Y3MgO (Pm-3m, no. 221) by PET-OMAD-S (machine-learned potential) => longitudinal sound velocity vl (polycrystalline) 5.322 km s⁻¹, S-wave velocity of the polycrystalline material 3.114 km s⁻¹, ΘD (elastic) 368.3 K
Li3Cl2At (Imm2, no. 44) by OFR2 => volume 24.1 Å³ per atom
Ga2Al2TeSe5 (P1) by LDA => E_mix (ref. GaAlSe3 and GaAlTe3, both Cc) 3.648 meV/atom
TiTeSe2S2 (P-1, no. 2), +3.6% biaxial strain in the (100) plane, other dimensions held by r²SCAN+D3(BJ) (remark: without LO-TO splitting) => ω_max(Γ) 304 cm^-1
Co2FeLa (R-3m, no. 166) by SevenNet-0 (machine-learned potential) => G_VRH 24.52 GPa, modulus of elasticity (Hill average) 66.11 GPa, elastic stiffness constant C11 153.6 GPa, elastic stiffness constant C12 70.41 GPa, elastic stiffness constant C13 33.33 GPa, elastic stiffness constant C33 99.90 GPa
AlZrGe (P-62m, no. 189) by PET-OMat-S (machine-learned potential) (remark: doubtful: the cell is unstable against strain in DFT) => G_VRH 28.34 GPa, modulus of elasticity (Hill average) 78.08 GPa, elastic stiffness constant C11 134.9 GPa, elastic stiffness constant C12 102.2 GPa, elastic stiffness constant C13 75.63 GPa, elastic stiffness constant C33 182.3 GPa
ordered Hf0.25Zr0.75GeSb (I4mm, no. 107) by PBEsol => volume 20.5 Å³ per atom
ordered CuAl0.75Ga0.25Ge (I4mm, no. 107) by PET-OMat-S (machine-learned potential) => formation energy from the elements 0.01 eV per atom